the aqueous cleavage of the Si-N bond of Si(OH)3-NHSiH3 (a cluster model of silicon nitride) by H3PO4, 4 further explicit waters, etchant at 1 mol/L, associative path by PBE0-D3(BJ)/SMD//B3LYP-D4 (remark: this method missed its lab check; the change with temperature is unreliable; ωB97M-V's Si-N barriers are far below those from measured etch rates) => log10 of the Eyring rate per bond in s⁻¹ (80 °C, 1 mol/L of etchant) 5.3, log10 of the Eyring rate per bond in s⁻¹ (160 °C, 1 mol/L of etchant) 4.8
Si(111), with one Cl on each top Si atom, then modified (Cl replaced by F: 0.9 per nm²), recoil ejection of SiF from the surface, kick along the outward normal to the group SiF as a whole, which has 3 Si-Si bonds to the surface and whose Si lies 2.07 Å below the highest atom, 1.15 nm² cell at 0 K by r2SCAN molecular dynamics (remark: this method missed its lab check on differences between elements' cohesive energies; the threshold for a recoil of one of its atoms alone could be quite different) => threshold recoil energy 7.38 eV, ratio of the threshold recoil energy to the frozen-atom removal energy 1.19